DFT results

* Y3Ti5CdSi6 (P31m): DFT-r2SCAN density of electronic states g(E) within roughly 0.4 eV on either side of the Fermi level 0.483 states/eV per atom, degree of spin polarisation around EF 12.68 %, largest single-site spin moment (m_max) 0.742 Bohr magnetons